monoclinic MgHf4N2S4 (11-2) [#10]
functional: r2SCAN
specific surface energy: 0.81 J/m2

orthorhombic Fe6Co5Si [#44]
functional: r2SCAN
enthalpy of formation: -0.25 eV/atom

monoclinic CrTeO6 [#4]
functional: HSE06
calculated minimum direct band gap: 2.99 eV
calculated E_g^SOC: 2.95 eV

GaAlP2 [I-42d], interstitial H
functional: r2SCAN
binding energy of a single interstitial H atom: -1.89 eV
change in cell volume induced by one extra hydrogen atom: 9.2 Å3
net spin moment change of the simulation cell after inserting one hydrogen atom: 0.00 μ_B